Calculated properties

| crystal | case | functional | remark | result |
|---|---|---|---|---|
| substrate-free HfO$_{2}$ film 5 cation layers thick, cut parallel to the (111) plane of the non-polar Pbcn crystal | top and bottom surfaces each with 2 O swapped for as many NH per 48 Å², Miller indices of the 4.9 × 5.7 × 5.2 Å cell | one-shot HSE06 on r2SCAN+rVV10 orbitals and geometries | this method missed its lab check; it may have no barrier to the lower form; sensitive to the arrangement of H; only metastable; the k-mesh can miss a band edge | ionisation energy (from the bulk band edge, face with the higher vacuum level) 7.83 eV; ionisation energy (from the bulk band edge, face with the lower vacuum level) 7.49 eV |
| freestanding (101)-oriented tetragonal ZrO$_{2}$ (P42/nmc) thin film with a thickness of 2 cation layers | indices defined for lattice constants 3.6, 3.6, 5.2 Å, nothing adsorbed | one-shot HSE06 on r2SCAN+rVV10 orbitals and geometries | this method missed its lab check; the k-mesh can miss a band edge | ionisation energy (from the bulk band edge, mean of both faces) 8.33 eV |
| a free-standing (101) film of 12 cation layers cut from polar orthorhombic (Pca21) Hf0.5Zr0.5O2 | polar axis c, Hf and Zr in alternate planes, 1×2 cell, with 1 × (O²⁻ added on the positive face and O²⁻ taken off on the negative face) per 74 Å² cell | one-shot HSE06 on r2SCAN+rVV10 orbitals and geometries | not checked against measurements; the k-mesh can miss a band edge | ionisation energy (polarization's positive face) 7.47 eV; ionisation energy (polarization's negative face) 6.52 eV; electron affinity (polarization's positive face) 2.62 eV; electron affinity (polarization's negative face) 1.67 eV; calculated band gap (counting any surface states) 4.85 eV |